First-principles data

crystal  space group  system  theory  remark  result  experiment
Y2ScN3  P-3m1  -  r2SCAN + spin-orbit coupling  The undoped crystal's own electrons and holes change the coefficient by 10 μV/K or more up to 10¹⁹ per cm³ at 600 K and up to 10¹⁹ at 900 K, and the second set's often at heavier doping and lower temperature too. Those values, of which some even have their sign reversed, hang on the gap, and on giving electrons and holes the same relaxation time. r2SCAN usually makes a gap too narrow. HSE06 gives these bands a gap of 0.98 eV  thermoelectric power of the undoped crystal at 300 K with density-of-states scattering -405 μV/K; thermoelectric power of the undoped crystal at 600 K with density-of-states scattering -300 μV/K; thermoelectric power of the undoped crystal at 900 K with density-of-states scattering -234 μV/K  -
chalcopyrite AlCuSe2  -  mobile holes (h⁺)  r2SCAN + spin-orbit coupling  -  maximum S²σ/τ at 300 K for abs(S) ≥ 100 μV/K 12 ×10¹⁰ W/(m K² s)  -
ScLiCs2Cl6  No. 166  -  r2SCAN+rVV10  -  shortest Sc–Cl distance 2.48 Å; shortest Li–Cl distance 2.52 Å; shortest Cs–Cl distance 3.61 Å  -
YTiSbO6  P312  -  r2SCAN meta-GGA  -  Fröhlich coupling constant α for electrons 2.91; polaron binding energy for electrons 217 meV; polaron mass for electrons 2.2 mₑ; αh 5.89; averaged LO-phonon energy ELO 73 meV  -
Ti2O9P2  No. 12  calculated at 300 K  r2SCAN meta-GGA  -  upper cut-off frequency enclosing 50% of the integrated spectral thermal conductivity κ(ω) 85 cm^-1; upper cut-off frequency enclosing 90% of the integrated spectral thermal conductivity κ(ω) 258 cm^-1  -
alpha-Ta2C  P-3m1  electrons  r2SCAN + spin-orbit coupling  The undoped crystal's own electrons and holes change the coefficient by 10 μV/K or more up to 10²¹ per cm³ at 300 K, up to 10²¹ at 600 K and up to 10²¹ at 900 K, and the second set's often at heavier doping and lower temperature too. Those values hang on the overlap, and on giving electrons and holes the same relaxation time. r2SCAN can close a real gap. HSE06 gives these bands no gap  S (300 K, doping 1e+18 cm⁻³) -27 μV/K; S (300 K, doping 1e+19 cm⁻³) -27 μV/K; S (300 K, doping 1e+20 cm⁻³) -26 μV/K; S (300 K, doping 1e+21 cm⁻³) -24 μV/K  -
Zn2SeS  No. 115  -  r2SCAN meta-GGA  -  1D u_rms(Zn) at 0 K 0.048 Å; 1D u_rms(Se) at 0 K 0.041 Å; 1D u_rms(S) at 0 K 0.050 Å  -
LiK2BO3  No. 5  mobile holes (h⁺)  r2SCAN + spin-orbit coupling  The holes are so heavy that they may hop rather than move in bands, which the calculation assumes  S (600 K, doping 1e+18 cm⁻³) 822 μV/K; S (600 K, doping 1e+19 cm⁻³) 624 μV/K; S (600 K, doping 1e+20 cm⁻³) 425 μV/K; S (600 K, doping 1e+21 cm⁻³) 223 μV/K  -
orthorhombic Ca2Si  -  -  HSE06 + spin-orbit coupling  -  600 K intrinsic carrier concentration 3.3e+16 cm⁻³; 900 K intrinsic carrier concentration 7.8e+17 cm⁻³  -
CrTeSe4  No. 10  -  r2SCAN+rVV10  -  average on-site IFC (Cr) 159 N/m; average on-site IFC (Te) 143 N/m; average on-site IFC (Se) 97 N/m  -
AlAgTeS  No. 9  -  r2SCAN meta-GGA  -  n for E ∥ (θ = 28° from z, φ = 180° from x) 2.502; refractive index for light polarized along the b axis 2.580; n for E ∥ (θ = 62° from z, φ = 0° from x) 2.595  -
IrMgGd2O6  No. 14  -  r2SCAN meta-GGA  may be too low, without LO-TO splitting  max. phonon frequency 684 cm^-1  -
Al5CuS8 thiospinel  -  calculated at 600 K  r2SCAN meta-GGA  -  upper cut-off frequency enclosing 50% of the integrated spectral thermal conductivity κ(ω) 52 cm^-1; upper cut-off frequency enclosing 90% of the integrated spectral thermal conductivity κ(ω) 199 cm^-1  -
PtCs3H5  No. 127  mobile holes (h⁺)  r2SCAN + spin-orbit coupling  -  S (900 K, doping 1e+18 cm⁻³) 609 μV/K; S (900 K, doping 1e+19 cm⁻³) 412 μV/K; S (900 K, doping 1e+20 cm⁻³) 222 μV/K; S (900 K, doping 1e+21 cm⁻³) 76 μV/K  -
TiS2  No. 194  -  HSE06 hybrid DFT  -  clamped-ion dielectric permittivity ε(∞) 10.5; optical index n 3.24; birefringence magnitude 1.462; sub-gap reflectivity R 0.279; electronic part of the polarisability (αel) 11.5 Å³ per formula unit  TiS2 (P-3m1): electronic permittivity = 13.7 (in the basal plane, infrared reflectivity), refractive index = 3.79 (at 589 nm, only one index listed)
Ta2Sr6O11  No. 1  -  r2SCAN meta-GGA  -  n for E ∥ (θ = 85° from z, φ = −38° from x) 1.891; n for E ∥ (θ = 78° from z, φ = 53° from x) 1.908; n for E ∥ (θ = 13° from z, φ = −151° from x) 1.912  -
GdNaCl4  No. 2  calculated at 300 K  r2SCAN+rVV10  -  50% quantile of the κL-weighted phonon frequency distribution for a 100 nm grain size 37 cm^-1; 90% quantile of the κL-weighted phonon frequency distribution for a 100 nm grain size 179 cm^-1  -
Zr7Ba2O16  No. 148  electrons in the conduction band  r2SCAN + spin-orbit coupling  -  S (900 K, doping 1e+18 cm⁻³) -754 μV/K; S (900 K, doping 1e+19 cm⁻³) -556 μV/K; S (900 K, doping 1e+20 cm⁻³) -357 μV/K; S (900 K, doping 1e+21 cm⁻³) -160 μV/K  -
AgCaAs  No. 189  electrons in the conduction band  HSE06 + spin-orbit coupling  -  peak relaxation-time-normalized power factor at 300 K 1.9 ×10¹⁰ W/(m K² s); peak relaxation-time-normalized power factor at 600 K 2.5 ×10¹⁰ W/(m K² s); peak relaxation-time-normalized power factor at 900 K 6.8 ×10¹⁰ W/(m K² s)  -
melilite-type MnBa2Si2O7  -  calculated at 600 K  r2SCAN+U  -  phonon thermal conductivity 1.5 W/mK; lattice thermal conductivity κ_pure of isotopically pure material 1.5 W/mK; lattice thermal conductivity at a grain size of 100 nm 1.2 W/mK; lattice thermal diffusivity 0.62 mm²/s; isochoric heat capacity per unit volume 2.38 MJ/(m³ K); heat-capacity-weighted anharmonic linewidth (% of frequency) 5.7  -
CaRb2P2O6  No. 166  calculated at 300 K  r2SCAN meta-GGA  -  κL along a in a single 100 nm grain 2.1 W/mK; lattice thermal conductivity along the b axis within a single 100 nm grain 2.1 W/mK; intragrain lattice thermal conductivity along c for a grain size of 100 nm 1.7 W/mK  -
Ga2InAs3  No. 9  calculated at 300 K  r2SCAN+rVV10  -  phonon thermal conductivity 17 W/mK; lattice thermal conductivity κ_pure of isotopically pure material 17 W/mK; lattice thermal conductivity at a grain size of 100 nm 6.4 W/mK; lattice thermal diffusivity 11 mm²/s; isochoric heat capacity per unit volume 1.60 MJ/(m³ K); heat-capacity-weighted anharmonic linewidth (% of frequency) 0.71  -
SnCu3F8  No. 21  -  r2SCAN meta-GGA  has imaginary modes; without LO-TO splitting  highest phonon wavenumber at q = 0 (without LO–TO splitting) 563 cm^-1  -
WZn2AgO6  No. 1  calculated at 300 K  r2SCAN meta-GGA  -  median vg (heat carriers, lowest-κ direction) 1.2 km s⁻¹; median relaxation time of heat-carrying phonons along the lowest-κ direction 7.3 ps  -